Q: What does rev-vdW-DF2 give for a two-dimensional structure of ordered InTe0.5Se0.5 (C2/m) (1 layer)?
A: The ionization energy is 5.39 eV.

Q: What does PBE+D3 give for a two-dimensional structure of diindium tritelluride (R-3m) (2 layers)?
A: The work function is 5.18 eV.